Computed values

compound, symmetry, case, theory, remark, result
Sr2NbTiO6, P4/mmm, sheared by +2.25% between the [110] and [001] axes, optB88-vdW, -, density of states N(E) averaged over approximately E_F ± 0.2 eV 0.201 states/eV per atom; E_strained − E_unstrained 1.827 meV/atom; shearing stress 2.014 GPa
TaWCr2P4, Amm2, -, AM05, -, density of states N(E) averaged over approximately E_F ± 0.2 eV 0.450 states/eV per atom
WNbTe4, P-6m2, -, DFT (r2SCAN), -, density of states N(E) averaged over approximately E_F ± 0.2 eV 0.511 states/eV per atom
δ′-dititanium nitride, -, -, DFT (PBE), -, density of states N(E) averaged over approximately E_F ± 0.2 eV 0.443 states/eV per atom
iron thiogallate (FeGa2S4), -, freestanding sheet, PBE+rVV10L, not the ground state, density of states N(E) averaged over approximately E_F ± 0.2 eV 0.598 states/eV per atom; DOS spin polarization near E_F -44.75 %; maximum site-projected spin moment 3.229 μB
La2Au2SnAs, P-6m2, -, DFT (PBEsol), -, density of states N(E) averaged over approximately E_F ± 0.2 eV 0.749 states/eV per atom
PtNi2, I4/mmm, on the lattice of PtCu2, DFT (PBE), -, density of states N(E) averaged over approximately E_F ± 0.2 eV 1.555 states/eV per atom; mean magnitude of the group velocity on the Fermi surface 2.668 10⁵ m/s; DOS spin polarization near E_F -66.55 %; maximum site-projected spin moment 0.721 μB; direction-averaged Drude plasma frequency 6.193 eV; unscreened plasma energy in the basal plane 6.335 eV
zinc blende Sn0.5Ge0.5, -, (110)-plane biaxial strain: -1.5%, DFT-LDA, -, density of states N(E) averaged over approximately E_F ± 0.2 eV 0.042 states/eV per atom; E_strained − E_unstrained 4.426 meV/atom; mean in-plane stress (negative in compression) -1.714 GPa
RuCoPtNi, Pmmm, -, DFT (PBE), -, density of states N(E) averaged over approximately E_F ± 0.2 eV 1.546 states/eV per atom; DOS spin polarization near E_F -7.02 %; maximum site-projected spin moment 1.448 μB
Co4HfZrSi4, P4/mmm, -, DFT-LDA, -, density of states N(E) averaged over approximately E_F ± 0.2 eV 0.531 states/eV per atom
SnPt2Se6, P-3m1, "+3% equibiaxial strain in (0001), other strain components zero", DFT-LDA, -, density of states N(E) averaged over approximately E_F ± 0.2 eV 0.154 states/eV per atom
B2 cobalt aluminide, -, (001)-plane biaxial strain: +1%, DFT-LDA, -, density of states N(E) averaged over approximately E_F ± 0.2 eV 0.415 states/eV per atom; mean magnitude of the group velocity on the Fermi surface 3.290 10⁵ m/s; E_strained − E_unstrained 2.572 meV/atom; mean in-plane stress (negative in compression) 3.653 GPa
ZrNiGeSi, Pm, -, DFT (PBEsol), -, density of states N(E) averaged over approximately E_F ± 0.2 eV 0.550 states/eV per atom
Fe2Pd, P-6m2, -, DFT (PBE), -, density of states N(E) averaged over approximately E_F ± 0.2 eV 1.059 states/eV per atom; DOS spin polarization near E_F -71.99 %; maximum site-projected spin moment 2.916 μB
InGaPSb, R3m, -, WC, -, density of states N(E) averaged over approximately E_F ± 0.2 eV 0.158 states/eV per atom; mean magnitude of the group velocity on the Fermi surface 3.683 10⁵ m/s
Ge3As5, R3m, P = 1 GPa, DFT (PBEsol), -, density of states N(E) averaged over approximately E_F ± 0.2 eV 0.335 states/eV per atom